DFT results

| compound | space group | case | experimental value | functional | remark | result |
|---|---|---|---|---|---|---|
| MoWSe₄ | No. 187 | - | - | PBE+D3(BJ) | - | lowest q = 0 optical phonon frequency ν_opt (minus sign if imaginary) 28.46 cm^-1 |
| cuprite red copper oxide | - | - | hole mass 0.56 m_e | MS2 | - | orientationally averaged effective hole mass (harmonic average) 0.355 m_e |
| B2 NiAl | Pm-3m | - | C44 112 GPa (B2, single crystal, 298 K) | LDA | - | elastic constant C13 164.1 GPa; elastic constant C33 238.8 GPa; elastic constant C44 135.1 GPa |
| Ge₃Si₃N₈ | No. 5 | -1% uniaxial strain along [001] | - | PBEsol | - | volume 10.4 Å3/atom |
| defect chalcopyrite CdAl2Te4 | I-4 | +2% uniaxial strain along [100], other dimensions held | - | GLLB-SC | - | calculated band-gap energy 2.62 eV |
| SnNbPb₂O₆ | No. 87 | - | - | r²SCAN | doubtful: two programs disagree under PBEsol | density of states within about 0.2 eV of the Fermi energy 0.565 states/eV per atom |
| stannic sulfide | - | free-standing 2D crystal | - | PBEsol0 | - | calculated E_g (direct) 3.390 eV |
| Nb₂AsP | No. 44 | +1% uniaxial strain along [001] | - | PBE | - | distance from As to its farthest first-shell neighbor 2.654 angstrom; ⟨ε_⊥⟩ -0.261 % |
| Ba2CoMoO6 | Fm-3m | at 10 GPa | - | PBEsol+U | - | calculated band-gap energy 0.00 eV |
| Ba4PdO6 | R-3c | +0.8% biaxial strain in the (10-10) plane | - | MACE-MPA-0 (machine-learned potential) | - | strain energy per atom 0.894 meV/atom; ⟨σ_∥⟩ (tension positive) 0.966 GPa |
| Ge₃C | No. 186 | - | - | PBE | - | volume 17.8 Å3/atom |
| Ni₅FeMn₂ | No. 47 | - | - | PBE | - | density of states within about 0.2 eV of the Fermi energy 0.994 states/eV per atom; spin polarization near E_F 21.36 %; max. atomic spin moment m_s 2.841 μ_B |
| HfZnO₃ | No. 161 | - | - | HSE06@PBE | - | calculated E_g (direct) 5.418 eV |
| Li2CoCl4 | Cmmm | - | - | r²SCANh | doubtful: the cells may differ in a second way, such as a distortion that only some of them made, so their differences needn't come from the stated change | calculated band-gap energy 2.61 eV |
| SnGe | No. 13 | - | - | LDA | - | density of states within about 0.2 eV of the Fermi energy 0.419 states/eV per atom; mean magnitude of the group velocity on the Fermi surface 10.71 10⁵ m/s |
| Zn₇CoFe₂O₁₀ | No. 1 | - | - | r²SCAN | - | max. atomic spin moment m_s 3.730 μ_B |
| PdNiSi | P63/mmc | - | - | LDA | - | density of states at the Fermi energy 0.525 states/eV per atom |
| Mn2Ge2Se3Te | Pm | -2.4% uniaxial strain along [100], other dimensions held | - | rev-vdW-DF2 | - | density of states within about 0.2 eV of the Fermi energy 0.316 states/eV per atom; spin polarization near E_F -15.17 %; max. atomic spin moment m_s 4.238 μ_B; strain energy per atom 3.688 meV/atom; σ (uniaxial, tension positive) -2.159 GPa |
| Ca3In | Fm-3m | - | a = 7.86 Å (Fe3Al type (D0_3)) | r²SCAN | - | cell length a 8.050 angstrom; density 2.993 g/cc; average nearest-neighbor distance 3.486 angstrom; min. Ca–1NN distance 3.486 angstrom; distance from Ca to its farthest first-shell neighbor 3.486 angstrom |
| GaInS₂ | - | free-standing 2D crystal, on the lattice of InGaSe2 | - | LDA | - | lowest q = 0 optical phonon frequency ν_opt (minus sign if imaginary) 53.38 cm^-1 |
| Ni₃Co₂Fe | No. 10 | +0.5% biaxial strain in the (001) plane | - | EAM (force field) | - | volume 11.1 Å3/atom |
| Al₃GaIn₂N₃As₃ | No. 8 | - | - | r²SCAN | - | density of states within about 0.4 eV of the Fermi energy 0.088 states/eV per atom |
| RuMo₂ | No. 225 | on the lattice of Mo2Co | - | PBE | - | average nearest-neighbor distance 2.483 angstrom; avg. NN distance at the Ru site (8 neighbors) 2.483 angstrom |
| V₂GeO₄F₂ | No. 62 | +2% biaxial strain in the (100) plane, other dimensions held | - | PBEsol | - | max. atomic spin moment m_s 1.466 μ_B; strain energy per atom 5.931 meV/atom; ⟨σ_∥⟩ (tension positive) 4.102 GPa |